{"formula": "bare amorphous Al2O3", "case": "reaction MoCl5 → MoCl4* + Cl*, 1.11 nm² cell, gas at 10 Pa", "xc": "transition-state theory on HSE06-D3(BJ)//r2SCAN+rVV10", "remark": "r2SCAN+rVV10 missed its lab check on sticking probabilities; an upper limit; no saddle was found; one patch of a glass that a learned potential made", "base-10 logarithm of the reactive sticking coefficient, 250 °C": 0.0}